{"compound": "gas-phase dissociative electron attachment e⁻ + C2H3F → CH2=CF + H⁻", "system": "parent molecule: fluoroethylene", "method": "PBE0-D3(BJ)//ωB97X-D3(BJ)", "remark": "not checked against measurements", "0 K thermochemical threshold energy [eV]": 4.03}
{"compound": "α-PbO2-like TiO2 with 2 Ti → Bi and 1 O vacancy per 16-formula-unit cell", "system": "fully optimized lattice, most stable atomic arrangement found", "method": "LDA", "remark": "the same calculation in r2SCAN+rVV10 missed its lab check; the rutile cell can't hold a distortion that may lower it; the α-PbO2-type cell is partly reconstructed; these methods wrongly put other TiO2 phases below rutile; the α-PbO2-type cell's phonons weren't tested", "total energy with respect to the rutile phase [meV per formula unit]": -80.6}
{"compound": "Ti2Rh", "space_group": "I4/mmm", "system": "r2SCAN structure", "method": "r2SCAN + Boltzmann transport with a constant mean free path", "remark": "this method missed its lab check", "ordinary low-field Hall coefficient R_H for B ∥ a at 295 K (negative for electrons) [×10⁻¹⁰ m³/C]": -0.854, "normal Hall coefficient at 295 K in a weak magnetic field parallel to c (negative for n-type conduction) [×10⁻¹⁰ m³/C]": 4.04, "direction-averaged initial slope dρ_H/dB of the ordinary Hall resistivity at 295 K (negative if electron-like) [×10⁻¹⁰ m³/C]": 0.777}
{"compound": "gas-phase reaction SiH3(NSi2H6) + NH3 → SiH2(NH2)(NSi2H6) + H2", "system": "NSi2H6: disilylamido", "method": "transition-state theory on PBE0-D3(BJ)", "remark": "not checked against measurements; the barrier from the reactants' complex may be much higher", "log10 of the pseudo-first-order rate constant in s⁻¹ at 100 Pa of co-reactant and 200 °C": -11.7, "log10 of the pseudo-first-order rate constant in s⁻¹ at 100 Pa of co-reactant and 300 °C": -9.3, "log10 of the pseudo-first-order rate constant in s⁻¹ at 100 Pa of co-reactant and 400 °C": -7.5}
{"compound": "wurtzite GaN", "space_group": "P63mc", "system": "Zn on the Ga site, charge state -1, free-carrier scattering neglected, defect concentration 1 × 10²⁰ cm⁻³, directionally averaged", "method": "HSE06 (partly with r2SCAN force constants) + T-matrix and Boltzmann transport", "remark": "the same calculation in r2SCAN missed its lab check on dopants that give free carriers; the defect's scattering is probably a little low", "phononic thermal conductivity k_ph at 200 K [W/(m K)]": 310, "phononic thermal conductivity k_ph at 400 K [W/(m K)]": 138, "phononic thermal conductivity k_ph at 600 K [W/(m K)]": 90.2}
{"compound": "Cu2O(100) with 5.6 bridging OH/nm² (model of native copper oxide)", "system": "reaction OH* + EtOH → OEt* + H2O (EtOH = ethanol), simulation cell cross-section 1.43 nm²", "method": "r2SCAN+rVV10", "lower bound on the magnitude of the imaginary vibrational frequency at the transition state [cm^-1]": 62, "ΔE_ZPE of the transition state with respect to the isolated reactants [eV]": 0.02}
{"compound": "bare Mo(110)", "system": "butanoic acid adsorbed, 1.12 nm² cell", "method": "transition-state theory on r2SCAN+rVV10", "Arrhenius activation energy for molecular desorption (250 °C) [eV]": 2.03, "lg(A/s⁻¹) for desorption of the undissociated molecule, T = 250 °C": 18.5, "log10 of the molecular desorption rate constant in s⁻¹ at 150 °C": -5.8, "log10 of the molecular desorption rate constant in s⁻¹ at 250 °C": -1.1, "log10 of the molecular desorption rate constant in s⁻¹ at 350 °C": 2.0, "log10 of the molecular desorption rate constant in s⁻¹ at 450 °C": 4.2}
{"compound": "Co(CO)3(NO)(ads) on CoAl(110) with Al/Co termination", "method": "RPBE//rev-vdW-DF2", "remark": "the same calculation in rev-vdW-DF2 missed its lab check on binding energies; some starts fell apart, so it may be short-lived", "free energy of adsorption with harmonic vibrational contributions at 200 °C and 10 Pa [eV]": 0.30, "free energy of adsorption with harmonic vibrational contributions at 300 °C and 10 Pa [eV]": 0.59, "free energy of adsorption with harmonic vibrational contributions at 400 °C and 10 Pa [eV]": 0.88}